## selenium–molybdenum neutral-atom pair in isolation, lowest state identified, negative values mean the molybdenum end is negative
scalar-relativistic r2SCAN results
dipole moment (2.2 Å apart): 3.70 D

## Si–N bond cleavage in SiH₂(NH₂)-NHSiH₃ (H-rich nitride or polysilazane model cluster) via acidic hydrolysis with aqueous H₃O⁺, 3 extra explicit H2O, [etchant] = 1 M, associative pathway
DLPNO-CCSD(T)/CBS//B3LYP-D4 plus ωB97M-V/SMD solvation results
remark: this method missed its lab check; in ωB97M-V/SMD it lies below a neighboring minimum, so is no barrier from that side
Gibbs energy of the second transition state relative to the separated reactants (H transfer, 25 °C): -7.1 kJ/mol

## reaction Rh(C2H4)2(Cp)* + H* → Rh(C2H4)2* + CpH* on Rh(111) precovered with 5.1 H per nm², supercell area of 1.57 nm²
rev-vdW-DF2 results
remark: the barrier may be too low, as DFT didn't follow the whole path; DFT didn't follow the whole path
Rh-C distance in the transition state (breaking bond): 2.14 Å
C-H distance in the transition state (forming bond): 1.45 Å
magnitude of the transition state's imaginary frequency (rigid slab): 811 cm-1
net Bader charge on the adsorbate in the transition state: 0.10 e
zero-point correction to the forward barrier: -0.02 eV

## α-Al₂O₃ (#167), C(Al)–Oᵢ pair, charge +2, spin 1/2, about C1 symmetry, nucleus: Al with 6 O at 1.85 to 1.99 Å, 1.86 Å from the atom with the most spin
DD-PBE0 on HSE06 geometries results
remark: the isotropic part lacks core polarization
isotropic ²⁷Al hyperfine coupling a: -20.3 MHz
axial ²⁷Al hyperfine coupling b (A∥ = a + 2b): 1.53 MHz

## reaction cyclo[C(CH2CH3)CH2CHCHCHCH]* → PhEt* + H* on Ru(0001), PhEt: ethylbenzene
harmonic transition-state theory on optB88-vdW//rev-vdW-DF2 results
remark: the same calculation in rev-vdW-DF2 missed its lab check on barriers
log10 of the forward rate constant in s⁻¹ (200 °C): 9.3
log10 of the forward rate constant in s⁻¹ (300 °C): 10.1
log10 of the forward rate constant in s⁻¹ (400 °C): 10.7
log10 of the backward rate constant in s⁻¹ (300 °C, per site at unit coverages): 3.3

## O-covered Al(100) at a coverage of 9.4 O atoms/nm², starting from the clean surface, 1.27 nm² supercell
r2SCAN+rVV10 results
remark: a rebuilt layer, which a real surface needn't reach; from a provisional projection
mean ICOHP of the intact back bonds to Al before the modification (surface Al bonded to 3 O of the added atoms): -2.20 eV
mean ICOHP of the intact back bonds to Al after the modification (surface Al bonded to 3 O of the added atoms): -1.19 eV

## gaseous BaS, name: barium monosulfide
B2GP-PLYP-D3(BJ)//ωB97X-D3(BJ) results
remark: not checked against measurements
vertical ionization energy: 6.57 eV
adiabatic ionization energy: 6.31 eV
vertical electron affinity: 0.72 eV
adiabatic electron affinity: 0.82 eV
anion vertical detachment energy: 0.80 eV

## an isolated pair of neutral Se and Y atoms, lowest electronic state found
scalar-relativistic r2SCAN results
highest occupied orbital energy (0.3 Å apart): -3.35 eV
highest occupied orbital energy (0.35 Å apart): -3.35 eV
highest occupied orbital energy (0.4 Å apart): -3.24 eV
highest occupied orbital energy (0.45 Å apart): -2.95 eV
highest occupied orbital energy (0.5 Å apart): -3.20 eV
highest occupied orbital energy (0.6 Å apart): -4.43 eV

## the reaction Co(iPr-amd)2(g) + 2 SiH4(g) → CoSi2(s) + 2 CH3CCH(g) + 4 CH3CN(g) + C2H4(g) + 9 H2(g), iPr-amd: N,N'-diisopropylacetamidinate
ωB97M-V with measured sublimation enthalpies and rev-vdW-DF2's formation energy of the solid results
remark: this method missed its lab check
reaction enthalpy at 298 K: 7.49 eV

## amorphous In-Ga-Zn oxide (In:Ga:Zn = 1:3:2), O atom (bonded to 2 Ga and 1 Zn; 3.86 Å from the defect) at interstitial H (charge +1; as a hydroxyl; nearest metals Ga at 2.4 Å, Zn at 2.5 Å, Ga at 2.9 Å, In at 3.0 Å and In at 3.0 Å)
LAK on r2SCAN geometries results
remark: such values missed their lab check; a learned potential made the glass; the sign means little, as η is near 1
quadrupole coupling C_Q of ¹⁷O: 4.81 MHz

## interstitial O₂ molecule in a-InGaZnO of composition In:Ga:Zn = 5:1:6, charge 0, as a triplet O2 molecule, with O bonded to Zn at 2.41 Å, and O bonded to Zn at 2.44 Å, Zn at 2.47 Å
r2SCAN results
remark: a learned potential made the glass
O-O bond length: 1.229 Å
highest harmonic wavenumber of the defect's atoms, with the host held: 1396 cm-1
mean Bader charge of that O: -0.13 e

## a-In–Ga–Zn–O with cation ratio In:Ga:Zn = 2:1:2, Zn atom (bonded to 4 O at 1.88 to 1.97 Å), melt-quench model no. 2, without defects
r2SCAN with semicore states results
remark: such values missed their lab check; a learned potential made the glass
quadrupole coupling C_Q of ⁶⁷Zn: -16.2 MHz

## dissociative (e,2e) ionization of gas-phase NiPr₂ to CH₃⁺ and neutral CH₃CHNCH(CH₃)₂, parent molecule: diisopropylaminyl radical
CCSD(T)//ωB97X-D3(BJ) results
remark: not checked against measurements
thermochemical threshold energy at 0 K: 10.55 eV

## InGaZnO₄ (amorphous, quench rate = 3 K/ps), In atom (bonded to 5 O at 2.05 to 2.26 Å), melt-quench model no. 3, without defects
r2SCAN results
remark: such values missed their lab check, which had only other elements; a learned potential made the glass
quadrupole coupling C_Q of ¹¹⁵In: 152 MHz
field-gradient asymmetry η: 0.79

## Al3 N4 Y1 (#8), Co(Y) center, chemically ordered alloy
HSE06 results
remark: this method missed its lab check on levels
zero phonon line (hole capture at charge -1): 1.94 eV
relaxation energy (hole capture at charge -1): 0.62 eV
mean phonon energy (hole capture at charge -1): 82 meV
lower bound on the Huang Rhys factor (hole capture at charge -1): 7.6
classical barrier to nonradiative capture (hole capture at charge -1): 0.69 eV
emission peak if radiative (hole capture at charge -1): 1.31 eV

## gas-phase dissociative electron attachment e⁻ + AlCl3(SMe2) → AlCl3⁻ + Me2S
PBE0-D3(BJ)//ωB97X-D3(BJ) results
remark: not checked against measurements
thermochemical threshold energy at 0 K: -0.11 eV

## gas-phase dissociative electron attachment e⁻ + Se(tBu)Cl → Se(tBu)⁻ + Cl
ωB97M-V//ωB97X-D3(BJ) results
remark: not checked against measurements
thermochemical threshold energy at 0 K: 0.89 eV

## reaction Al(CH2CHCH2)(N(CH3)2)* → Al(N(CH3)2)* + CH2CHCH2* on Al/Co-terminated CoAl(110)
RPBE//rev-vdW-DF2 results
remark: the top lies below the separated reactants or products
activation barrier from the adsorbed reactant: -0.01 eV

## Si(100)-(2×1), with one F on each dimer atom, etch step (*Si)2(*SiF)Si• + HBr(g) → (*Si)2(*SiF)SiBr + H(g) (the dangling bond taking Br from HBr), 1.18 nm² cell
r2SCAN+rVV10 results
length of the new Si-Br bond in the product: 2.22 Å

## rhombohedral Sb₂Te₃, Mg(Sb) center
r2SCAN+rVV10 with HSE06 band edges results
remark: this method missed its lab check
highest stable charge: 0.00 e
lowest stable charge: -1 e

## Mg on Mo's site in free-standing monolayer 2H-MoTe2
dielectric-dependent range-separated hybrid r2SCAN results
most stable charge with Fermi level in mid gap: -1 e
highest stable charge: 1 e
lowest stable charge: -2 e

## a Si dangling bond (backed by three N) with B in place of the Si near the interface of SiO2 on Si3N4, 6.8 Å into the amorphous Si3N4 from interface 1
HSE06 results
remark: one site in one model
net spin moment (charge state 0): 0.00 μB
length of the B atom's shortest bond, to N (charge state 0): 1.463 Å
intrinsic atomic orbital (IAO) charge of the B atom (charge state 0): 0.42 e

## bond cleavage in gaseous ZrCl₃(NH₂)⁻ yielding ZrCl₂(NH₂)⁻ and a neutral Cl atom
ωB97M-V//ωB97X-D3(BJ) results
remark: not checked against measurements
dissociation energy at 0 K: 5.13 eV

## gas-phase dissociative ionization e⁻ + GeH(OMe)2 → Ge(OMe)2 + H⁺ + 2 e⁻
PBE0-D3(BJ)//ωB97X-D3(BJ) results
remark: not checked against measurements
thermochemical threshold energy at 0 K: 14.74 eV